{"formula": "amorphous InGaZnO4", "case": "Zn atom (neighbours O at 1.98, 2.12, 2.14 and 2.20 Å; H at 1.64 Å; nearest metal Zn at 2.69 Å; 1.64 Å from the defect) at an O vacancy holding one H (charge -1; as H on metal; the missing O was bonded to 1 In, 1 Ga and 2 Zn; nearest metals Zn at 1.9 Å, Zn at 2.1 Å, In at 2.7 Å, Ga at 2.7 Å and Zn at 3.1 Å)", "xc": "LAK on r2SCAN geometries", "remark": "such values missed their lab check; a learned potential made the glass; metals trap two of the electrons, and in HSE06 such forms are almost never as stable as charge +1", "quadrupole coupling C_Q of ⁶⁷Zn [MHz]": 26.1, "field-gradient asymmetry η": 0.24}